Calculated properties

InAlSe3 (R-3) was studied in SevenNet-0 (machine-learned potential) (remark: without LO-TO splitting), where its highest zone-center phonon frequency equals 274 cm-1.